Simulation summary

| crystal | symmetry | system | method | remark | result |
|---|---|---|---|---|---|
| RbKPtTe2 | Imm2 | (100) surface, 10.0 Å film | optB86b-vdW | doubtful | WF 3.61 eV |
| At3Sb | #148 | ultrathin sheet, 1 layer | PET-MAD-S 1.6+D3(BJ) (machine-learned potential) | - | enthalpy of formation -0.30 eV atom⁻¹ |
| tetragonal SrTiO3 | I4/mcm | Ta substituting for Sr, 1 in 8 | HSE06 | - | substitution energy 6.68 eV |
| O6Ta2W(001) surface | #136 | 8.5 Å film | PBEsol | - | calculated band gap 0.00 eV |
| AsLa2Pd2Si(11-20) surface | #187 | 8.6 Å film | r2SCAN+SOC | doubtful: it includes the strain energy of another functional's geometry | E_surf 1.30 J m⁻² |
| Cu2Ge3O8 | #12 | - | r2SCAN+D3(BJ) | not the ground state | average electron effective mass 3.81 mₑ |
| LaO8P2Ti | #5 | substitutional N on the O site (site 4 of 4), 1 in 32 | HSE06 | - | calculated HOMO-LUMO gap 2.537 eV; net μ_spin per cell 3 μ_B; largest atomic spin magnetic moment 0.755 μ_B |
| GeO8SrV2 | #147 | neutral vanadium vacancy, 36-atom cell | vdW-DF-cx | - | calculated HOMO-LUMO gap 0.817 eV |